According to HSE06-D3//r²SCAN+rVV10, H₂O₂ on the dehydroxylated, siloxane-bridged α-quartz SiO₂(0001) surface (molecular adsorption, coverage 0.70 nm⁻²) (remark: not checked against measurements) has an E_slab+ads − E_slab − E_ads,free of -0.25 eV.